First-principles data

tetragonal BiNbO4 [I41/a, no. 88]
functional: PBEsol
average high-frequency dielectric constant: 6.468
static refractive index n(0) averaged over directions: 2.543
signed birefringence (n_ε − n_ω): -0.142

TiAgAu [I4mm]
functional: r2SCAN
mean atomic volume: 17 Å3/atom